DFT results

## α-CsCl (space group Pm-3m, cubic), (110) surface plane, 5.7 Å slab
PBE+D3(BJ) results
conduction band minimum below the vacuum level: 1.04 eV

## TaGe2 (space group P6222), (0001) surface, 13.5 Å film
DFT (PBEsol) results
DOS near EF (about ±0.2 eV): 0.633 states/eV per atom

## Al3InSbAs3 (space group R3m)
DFT (PBE) results
average electron effective mass: 0.08 m_e

## RhCo (space group P-6m2, hexagonal)
r2SCAN+rVV10 results
remark: doubtful: it includes the strain energy of another functional's geometry
formation energy from the elements: 0.02 eV per atom

## KMg3ZnAsO3 (space group Amm2, orthorhombic)
DFT (PBE) results
density ρ: 3.118 g/cm³
mean NN distance: 2.122 Å
a-axis lattice constant: 4.297 Å
unit cell dimension b: 6.625 Å
c: 11.24 Å
mean separation ⟨d⟩ between zinc and its 2 closest neighbors: 2.008 Å

## Hf4Nb2C3N3 (space group Pm), neutral Nb vacancy (next to 4 C and 2 N), 24-atom cell
DFT (PBE) results
DOS near EF (about ±0.4 eV): 0.179 states/eV per atom

## InAlGa3Sb5 (space group Pm)
DFT-LDA results
atomic volume: 29.1 Å³/atom

## MgCdTe2 (space group R3m, rhombohedral), Ga on the Mg site (Ga_Mg), +0.75% biaxial strain in the (0001) plane (cubic {111}), 1 in 7 substituted
DFT (PBEsol) results
a-axis lattice constant: 4.613 Å
c: 22.25 Å
average distance from the dopant site to its 4 nearest neighbors: 2.777 Å
per-atom volume change ΔV/V0: 0.248 %

## WMo2S6, neutral missing W atom (v_W) in a sheet, supercell size: 36 atoms
GFN1-xTB (tight binding) results
remark: doubtful
computed largest Eg near the Fermi energy: 0.542 eV

## MoSTe (space group Cm, monoclinic), 2D slab, 2L
DFT-LDA results
computed direct gap Eg,dir: 1.123 eV

## CoCuSi4 (space group R-3m)
r2SCAN meta-GGA results
DOS near EF (about ±0.4 eV): 0.261 states/eV per atom

## B20 NiSi, (001) surface plane, 9.0 Å slab
DFT (PBEsol) results
DOS near EF (about ±0.2 eV): 0.336 states/eV per atom

## Ga5AlN6 (space group P31m, trigonal)
HSE06@PBE results
computed largest Eg near the Fermi energy: 3.605 eV
computed electronic gap between occupied and empty levels: 3.605 eV

## YAl2N3 (space group P2_1/m, monoclinic), O on the N site (O_N) (next to 3 Al and 3 Y), 1 of 12 replaced
r2SCAN meta-GGA results
a-axis lattice constant: 5.687 Å
unit cell dimension b: 3.014 Å
c: 7.468 Å
average distance from the dopant site to its 6 nearest neighbors: 2.277 Å
per-atom volume change ΔV/V0: -1.195 %

## rutile HfO2, (001) surface plane, 8.0 Å slab
r2SCAN meta-GGA results
remark: doubtful: it includes the strain energy of another functional's geometry
specific surface energy: 2.33 J/m²

## ScZnAlO4 (space group R3m, rhombohedral)
DFT (PBEsol) results
softest optical mode frequency at q = 0 (negative if unstable): 107.0 1/cm